Simulation summary

Within PBEsol, HfTiNbCu in P4mm, No. 99 (cell parameters taken from HfTiNbAu) is found to have a resistivity–mean free path product in the basal plane of 6.900 10⁻¹⁶ Ω m² and an out-of-plane (c-axis) ρλ product of 12.55 10⁻¹⁶ Ω m².